Calculated properties

Calculations on CsClO3 (space group R3m) with r²SCAN (remark: without LO-TO splitting) yield a highest phonon wavenumber at q = 0 (without LO–TO splitting) of 949 1/cm.